Calculated properties

We ran DFT (r2SCAN) on Fe6RhGaN2 in R-3m and found that its calculated band gap is 0.00 eV.